DFT results

r2SCAN+rVV10 run on bare Si(100) slab with p(2×2) dimer buckling, surface Si atom (bonded to 3 Si, and to Zr of the adsorbate; 0.1 Å below the adsorbate-free surface's top heavy atom; one of 2 alike) beside intact adsorbed Zr(NMe2)4, 0.85 nm⁻² coverage finished: shortest bond length Si-Si = 2.37 Å, longest bond length Si-Si = 2.40 Å, bond length Si-Zr (to the adsorbate) = 3.03 Å